tetragonal SrTiO3 (I4/mcm), vanadium (V, which isn't a vacancy) on Ti's site, net spin 1 μB at charge 0 and 2 μB at charge -1 | DFT-r2SCAN (remark: depends on the cell's size; may include a distortion of the host itself; such barriers missed their lab check, and real ones can be far lower) | classical capture barrier from the configuration-coordinate curves (electron capture at charge 0) 0.07 eV | Marcus capture barrier (electron capture at charge 0) 0.06 eV | Marcus capture barrier (hole capture at charge -1) 0.65 eV
zinc blende gallium phosphide (F4̄3m, no. 216), rhenium at the gallium position, net magnetization 0 μB (q = 0), 1 μB (q = -1) | DFT-HSE06 (remark: from an extrapolated curve; such barriers missed their lab check, and real ones can be far lower) | classical capture barrier from the configuration-coordinate curves (electron capture at charge 0) 0.15 eV
InGaZnO₄ (IGZO) (P2/m, no. 10), vacancy–aluminum complex (Vac_Ga–Al_Zn), cation-ordered structure, total magnetic moment 1 μB for q = -1 and 0 μB for q = -2 | DFT-HSE06 (remark: one charge is never the lowest (negative U); the same atoms are lower as another defect; the carrier changes its orbital on the way; such barriers missed their lab check, and real ones can be far lower) | classical capture barrier from the configuration-coordinate curves (electron capture at charge -1) 0.02 eV | Marcus capture barrier (electron capture at charge -1) 0.07 eV | Marcus capture barrier (hole capture at charge -2) 0.03 eV
4H-silicon carbide (P6₃mc, no. 186), vacancy–nitrogen complex (Vac_C–N_C), one C(h) and one C(k) site, total magnetic moment 0 μB in charge state +1 and 1 μB in charge state 0, metastable configuration for charge +1 | HISS (remark: from an extrapolated curve; such barriers missed their lab check, and real ones can be far lower) | classical capture barrier from the configuration-coordinate curves (electron capture at charge +1) 0.55 eV
alpha-quartz silica (P3₂21, no. 154), vacancy–magnesium complex (Vac_O–Mg_Si), net magnetization 1 μB (q = +1), 0 μB (q = 0) | DD-r2SCAN (remark: from an extrapolated curve; such barriers missed their lab check, and real ones can be far lower) | classical capture barrier from the configuration-coordinate curves (hole capture at charge 0) 0.55 eV
B1 magnesium oxide, cobalt at the magnesium position, net magnetization 1 μB (q = +2), 0 μB (q = +1) | DD-r2SCAN (remark: the spin is unsure; a lower electronic state was found; such barriers missed their lab check, and real ones can be far lower) | classical capture barrier from the configuration-coordinate curves (hole capture at charge +1) 0.02 eV | Marcus capture barrier (hole capture at charge +1) 0.01 eV
BN (F-43m), Cu on B's site, net spin 2 μB at charge 0 and 1 μB at charge -1, in a metastable form at charge 0 | HISS (remark: the carrier changes its orbital on the way; from an extrapolated curve; such barriers missed their lab check, and real ones can be far lower) | classical capture barrier from the configuration-coordinate curves (hole capture at charge -1) 1.54 eV
HfZrO₄ (HZO) (Pc, no. 7), nitrogen interstitial defect, spin magnetic moments of 1 and 0 μB in charge states +2 and +1, respectively, metastable in charge state +1 | DD-r2SCAN (remark: the host also self-traps holes; from an extrapolated curve; such barriers missed their lab check, and real ones can be far lower) | classical capture barrier from the configuration-coordinate curves (hole capture at charge +1) 0.03 eV
rutile tin dioxide, oxygen self-interstitial, net magnetization 1 μB (q = +1), 0 μB (q = 0) | DD-r2SCAN (remark: the carrier changes its orbital on the way; such barriers missed their lab check, and real ones can be far lower) | classical capture barrier from the configuration-coordinate curves (electron capture at charge +1) 0.09 eV | Marcus capture barrier (electron capture at charge +1) 0.12 eV | Marcus capture barrier (hole capture at charge 0) 0.00 eV
rutile GeO2 (P42/mnm), vacancy of Ge, net spin 2 μB at charge 0 and 1 μB at charge -1 | DD-r2SCAN (remark: the same atoms are lower as another defect; such barriers missed their lab check, and real ones can be far lower) | classical capture barrier from the configuration-coordinate curves (electron capture at charge 0) 0.25 eV | Marcus capture barrier (electron capture at charge 0) 0.36 eV | classical capture barrier from the configuration-coordinate curves (hole capture at charge -1) 0.44 eV | Marcus capture barrier (hole capture at charge -1) 0.18 eV
cubic Y2O3 (Ia-3), Al on Y's site, on the Y site with 6 O neighbours at a mean 2.28 Å, net spin 1 μB at charge +1 and 0 μB at charge 0 | DFT-r2SCAN (remark: such barriers missed their lab check, and real ones can be far lower) | classical capture barrier from the configuration-coordinate curves (electron capture at charge +1) 2.35 eV
diamond cubic Si (Fd-3m), As on Si's site next to interstitial Si, net spin 0 μB at charge +3 and 1 μB at charge +2 | HISS (remark: one charge is never the lowest (negative U); the pair isn't bound at some charges; the carrier changes its orbital on the way; such barriers missed their lab check, and real ones can be far lower) | classical capture barrier from the configuration-coordinate curves (hole capture at charge +2) 0.00 eV | Marcus capture barrier (hole capture at charge +2) 0.00 eV
wurtzite aluminum nitride (P6₃mc, no. 186), vacancy–vacancy complex (Vac_N–Vac_Al), net magnetization 1 μB (q = -1), 0 μB (q = -2) | DFT-HSE06 (remark: the carrier changes its orbital on the way; from an extrapolated curve; such barriers missed their lab check, and real ones can be far lower) | classical capture barrier from the configuration-coordinate curves (hole capture at charge -2) 0.68 eV
bixbyite indium oxide, vacancy–zinc complex (Vac_In–Zn_In), first In site 6-coordinate by O, mean 2.18 Å, second In site 6-coordinate by O, mean 2.19 Å, spin-only moments 0 μB (charge -2) and 1 μB (charge -3), charge -2 in a higher-lying local minimum | HISS (remark: one charge is never the lowest (negative U); a lower electronic state was found; the pair isn't bound at some charges; one vibration describes it poorly; the host also self-traps holes; such barriers missed their lab check, and real ones can be far lower) | classical capture barrier from the configuration-coordinate curves (hole capture at charge -3) 0.25 eV
monoclinic hafnium oxide (P2₁/c, no. 14), vacancy–nitrogen complex (Vac_O–N_O), first O site 3-coordinate by Hf, mean 2.08 Å, second O site 3-coordinate by Hf, mean 2.08 Å, spin-only moments 0 μB (charge +3) and 1 μB (charge +2), charge +3 in a higher-lying local minimum | DD-r2SCAN (remark: a lower electronic state was found; one charge is never the lowest (negative U); the carrier changes its orbital on the way; one vibration describes it poorly; the host also self-traps holes; such barriers missed their lab check, and real ones can be far lower) | classical capture barrier from the configuration-coordinate curves (hole capture at charge +2) 0.20 eV | Marcus capture barrier (hole capture at charge +2) 0.20 eV
m-zirconia, palladium at the zirconium position, net magnetization 0 μB (q = 0), 1 μB (q = -1) | DFT-r2SCAN (remark: the host also self-traps holes; such barriers missed their lab check, and real ones can be far lower) | classical capture barrier from the configuration-coordinate curves (hole capture at charge -1) 0.17 eV | Marcus capture barrier (hole capture at charge -1) 0.13 eV
α-alumina (R3̄c, no. 167), molybdenum at the aluminum position, net magnetization 2 μB (q = -1), 1 μB (q = -2) | DFT-r2SCAN (remark: such barriers missed their lab check, and real ones can be far lower) | classical capture barrier from the configuration-coordinate curves (electron capture at charge -1) 0.25 eV
β-gallium oxide (C2/m, no. 12), vacancy–sulfur complex (Vac_O–S_O), first O site 3-coordinate by Ga, mean 1.91 Å, second O site 3-coordinate by Ga, mean 1.91 Å, spin-only moments 1 μB (charge +1) and 0 μB (charge 0), charge 0 in a higher-lying local minimum | HISS (remark: one charge is never the lowest (negative U); one vibration describes it poorly; such barriers missed their lab check, and real ones can be far lower) | classical capture barrier from the configuration-coordinate curves (electron capture at charge +1) 0.03 eV | Marcus capture barrier (electron capture at charge +1) 0.00 eV
rhombohedral lanthanum aluminate, nickel at the aluminum position, net magnetization 1 μB (q = 0), 2 μB (q = -1) | DFT-HSE06 (remark: such barriers missed their lab check, and real ones can be far lower) | classical capture barrier from the configuration-coordinate curves (electron capture at charge 0) 1.21 eV | Marcus capture barrier (electron capture at charge 0) 1.46 eV | Marcus capture barrier (hole capture at charge -1) 0.02 eV
anatase TiO2 (I41/amd), Mg on Ti's site, net spin 1 μB at charge +1 and 0 μB at charge 0 | DFT-HSE06 (remark: the same atoms are lower as another defect; the host also self-traps holes; from an extrapolated curve; such barriers missed their lab check, and real ones can be far lower) | classical capture barrier from the configuration-coordinate curves (hole capture at charge 0) 0.05 eV | Marcus capture barrier (hole capture at charge 0) 0.06 eV
zinc-blende GaAs (F-43m), interstitial Ru, net spin 1 μB at charge +1 and 2 μB at charge 0 | DFT-r2SCAN (remark: the carrier changes its orbital on the way; from an extrapolated curve; such barriers missed their lab check, and real ones can be far lower) | classical capture barrier from the configuration-coordinate curves (hole capture at charge 0) 0.08 eV
β-silicon nitride, vacancy–carbon complex (Vac_N–C_Si), at the N site with 3 Si neighbors (average distance 1.73 Å), spin moment 1 μB in the 0 charge state and 0 μB in the -1 charge state, with the -1 charge state in a metastable structure | DFT-r2SCAN (remark: such barriers missed their lab check, and real ones can be far lower) | classical capture barrier from the configuration-coordinate curves (electron capture at charge 0) 0.11 eV | Marcus capture barrier (electron capture at charge 0) 0.01 eV | classical capture barrier from the configuration-coordinate curves (hole capture at charge -1) 0.74 eV | Marcus capture barrier (hole capture at charge -1) 0.67 eV